Computed values

RaAuSeF (P4/nmm), on the lattice of RaAuSF
functional: DFT-LDA
softest optical mode frequency at q = 0 (negative if unstable): -43.97 cm-1

AlCdCuSe3 (Cm)
functional: r2SCAN+D3(BJ)-ATM
electron band mass: 0.12 m₀